Computed values

Formula; Space group; System; Theory; Remark; Result
Al4PSb3; R3m; neutral Al monovacancy (VAl) (site 1 of 4), 32-atom cell, from the pure elements; r2SCAN; doubtful; ΔEf 2.73 eV
Nb2Ni3Si; P63/mmc; (10-10) surface, 8.3 Å film; LDA; doubtful: it includes the strain energy of another functional's geometry; surface formation energy 2.79 J/m2
Sc6InS4; P21/m; neutral Sc interstitial, 44-atom cell; BEEF-vdW; -; electronic DOS in a window of about ±0.4 eV centered on the Fermi energy 0.638 states/eV per atom
V6CrRu5; Immm; -; r2SCAN+rVV10; -; electronic DOS in a window of about ±0.4 eV centered on the Fermi energy 1.091 states/eV per atom